First-principles data

DFT (PBEsol) predicts that Bi on the Te site (Bi_Te) (5-fold site) in monoclinic Cr₂FeTe₄ (space group C2/m) (on 1 of 16 sublattice sites) (remark: doubtful) has an electronic density of states near the Fermi level (within about 0.4 eV) of 0.699 states/eV per atom, a spin polarization near the Fermi level of 16.87 %, a total spin magnetic moment of the cell of 22.26 Bohr magnetons and a max. atomic spin moment ms of 2.944 Bohr magnetons.
r2SCAN+rVV10 gives orthorhombic Cu₂Rh₃CoMo₂ (space group C222) an electronic density of states near the Fermi level (within about 0.4 eV) of 0.604 states/eV per atom and a ΔE_mix vs. I4/mmm MoRh₂Cu and I4/mmm MoCo₂Cu of 19.18 meV atom⁻¹.
HSEsol gives a neutral Ca vacancy (V_Ca) in trigonal PtCaP (space group P3̄m1) (54 atoms per supercell) an electronic density of states near the Fermi level (within about 0.4 eV) of 0.375 states/eV per atom.
optB86b-vdW gives tetragonal ZnRu₅Nb₄ (space group P4/mmm) an electronic density of states near the Fermi level (within about 0.4 eV) of 1.028 states/eV per atom.
rVV10 predicts that neutral interstitial Se (Seᵢ) in triclinic Pt₄SSe₅Te₂ (space group P1) (24 atoms per supercell) has an electronic density of states near the Fermi level (within about 0.4 eV) of 0.335 states/eV per atom.
r2SCAN+SOC gives a neutral W vacancy (next to 4 Nb, 2 Ta and 2 W) in TaNb2W5 (space group I4/mmm) (32-atom cell) an electronic density of states near the Fermi level (within about 0.4 eV) of 0.605 states/eV per atom.
DFT-LDA predicts that Li on the Ga site (Li_Ga) in tetragonal GaZn₃Ca (space group I4mm) (on 1 of 5 sublattice sites) has an electronic density of states near the Fermi level (within about 0.4 eV) of 0.430 states/eV per atom.
DFT-LDA predicts that a neutral Cu vacancy (V_Cu) in hexagonal Zn₉Cu₂Ca (space group P6/mmm) (36 atoms per supercell) has an electronic density of states near the Fermi level (within about 0.4 eV) of 0.276 states/eV per atom.
AM05 predicts that Au on the Ag site (Au_Ag) in cubic AgNi₄Zr (space group F4̄3m) (on 1 of 4 sublattice sites) has an electronic density of states near the Fermi level (within about 0.4 eV) of 0.781 states/eV per atom.
HSE12s gives a neutral Ba vacancy (20-fold site) in Ba3Au2In7 (space group C2/m) (36-atom cell) an electronic density of states near the Fermi level (within about 0.4 eV) of 0.422 states/eV per atom.
HSEsol gives Ag on the Mo site (Ag_Mo) in tetragonal Mo₂NbTi (space group P4/mmm) (on 1 of 16 sublattice sites) an electronic density of states near the Fermi level (within about 0.4 eV) of 0.841 states/eV per atom.
AM05 gives trigonal Al₂WTi₃C₂ (space group P3m1) an electronic density of states near the Fermi level (within about 0.4 eV) of 0.388 states/eV per atom.
HSE06 hybrid DFT predicts that rhombohedral Al₂VTi₄C₃ (space group R3m) has an electronic density of states near the Fermi level (within about 0.4 eV) of 0.301 states/eV per atom.
r2SCAN+SOC gives tetragonal Sc₅SbTe₄ (space group I4/m) an electronic density of states near the Fermi level (within about 0.4 eV) of 0.700 states/eV per atom.
HSE06 hybrid DFT predicts that a neutral Pt vacancy (V_Pt) in trigonal AuPt₂Ba₆ (space group P3̄1m) (27 atoms per supercell) has an electronic density of states near the Fermi level (within about 0.4 eV) of 0.642 states/eV per atom.
DFT (PBEsol) gives a neutral N vacancy (V_N) (next to 3 Hf, 1 Sc and 2 Zr) in monoclinic ZrHf₂ScN₄ (space group P2/m) (32 atoms per supercell) an electronic density of states near the Fermi level (within about 0.4 eV) of 0.277 states/eV per atom.